Q: What does PET-MAD-S 1.6 (machine-learned potential) give for Li8TiO6 in P63cm?
A: The C$_{44}$ is 70.32 GPa, the polycrystalline Poisson's ratio ν (Hill average) is 0.213, the speed of sound (longitudinal, polycrystalline) is 8.221 km s⁻¹, the transverse wave speed c$_{T}$ in a polycrystalline solid is 4.963 km s⁻¹ and the Debye temperature from elastic constants is 773.7 K.

Task: estimate the PET-OMat-S (machine-learned potential) result for rhombohedral FeBi$_{2}$AlO$_{6}$ in R3.
Answer: C$_{44}$ 47.73 GPa, polycrystalline Poisson's ratio ν (Hill average) 0.292, speed of sound (longitudinal, polycrystalline) 4.826 km s⁻¹, transverse wave speed c$_{T}$ in a polycrystalline solid 2.614 km s⁻¹ and Debye temperature from elastic constants 377.9 K

Task: estimate the PET-OMAD-S (machine-learned potential) result for trigonal Ag$_{9}$InGeBi in P3m1.
Answer: C$_{44}$ 15.27 GPa

Task: estimate the PET-MAD-S 1.6 (machine-learned potential) result for LuAuPF in R3m.
Answer: C$_{44}$ 31.28 GPa, polycrystalline Poisson's ratio ν (Hill average) 0.360, speed of sound (longitudinal, polycrystalline) 4.471 km s⁻¹, transverse wave speed c$_{T}$ in a polycrystalline solid 2.092 km s⁻¹ and Debye temperature from elastic constants 276.2 K

Task: estimate the PET-MAD-S 1.6 (machine-learned potential) result for rhombohedral AlGa$_{4}$N$_{5}$ in R-3m.
Answer: C$_{44}$ 133.6 GPa, polycrystalline Poisson's ratio ν (Hill average) 0.240, speed of sound (longitudinal, polycrystalline) 8.230 km s⁻¹, transverse wave speed c$_{T}$ in a polycrystalline solid 4.816 km s⁻¹ and Debye temperature from elastic constants 760.3 K

Task: estimate the DFT (PBE) result for B2 AuLu.
Answer: C$_{44}$ 42.10 GPa, ħω_p (directional average) 5.750 eV, orientation-averaged ρλ product 11.79 10⁻¹⁶ Ω m², polycrystalline Poisson's ratio ν (Hill average) 0.323, speed of sound (longitudinal, polycrystalline) 3.227 km s⁻¹ and transverse wave speed c$_{T}$ in a polycrystalline solid 1.651 km s⁻¹

Task: estimate the GFN1-xTB (tight binding) result for tetragonal In$_{2}$PAs in P-4m2.
Answer: C$_{44}$ 23.96 GPa, polycrystalline Poisson's ratio ν (Hill average) 0.357, Vickers hardness H$_{V}$ from an empirical formula 2.879 GPa, speed of sound (longitudinal, polycrystalline) 4.092 km s⁻¹, transverse wave speed c$_{T}$ in a polycrystalline solid 1.931 km s⁻¹ and Debye temperature from elastic constants 215.0 K

Task: estimate the SevenNet-0 (machine-learned potential) result for trigonal Hf$_{2}$N$_{2}$Se in P-3m1 (fixed Hf$_{2}$N$_{2}$S cell).
Answer: C$_{44}$ 61.07 GPa, polycrystalline Poisson's ratio ν (Hill average) 0.368, speed of sound (longitudinal, polycrystalline) 5.140 km s⁻¹, transverse wave speed c$_{T}$ in a polycrystalline solid 2.347 km s⁻¹ and Debye temperature from elastic constants 324.1 K